When the isolated neutral Ag–Ir diatomic system (lowest electronic state found, head-on collision, by centre-of-mass energy) is calculated with scalar-relativistic LDA (remark: not checked against measurements; lacks spin-orbit coupling, which matters here), the closest-approach distance at 1 eV is 1.917 Å, the closest-approach distance at 3 eV is 1.838 Å, the closest-approach distance at 10 eV is 1.674 Å, the closest-approach distance at 30 eV is 1.466 Å and the closest-approach distance at 100 eV is 1.210 Å.
When Hf-O bond breaking by H$_3$PO$_4$(aq) in HfO$_2$ modeled as a Hf(OH)$_3$-OHf(OH)$_3$ cluster (3 further explicit waters, etchant at 1 mol/L, a path on which the metal first binds the new group) is calculated with ωB97M-V/SMD//B3LYP-D4 (remark: this method missed its lab check; a lower path may exist; the metal has fewer neighbors than in many solids, so may react far more easily than its film; the metal may hold too few waters; ωB97M-V's barriers on metals are below measured ones; forms with a further bridge, which can be much lower, were left out), the activation free energy at 25 °C (largest rise from the reactants or any earlier minimum, on or off the pathway) is 54.3 kJ mol⁻¹ and the per-bond log10 TST rate (rate in s⁻¹) for 1 M etchant at T = 25 °C is 3.3.